Calculated properties

CsAgOsO4 (space group I-4), on the lattice of CsNaOsO4; DD-RSH-CAM; computed band gap E_g: 3.76 eV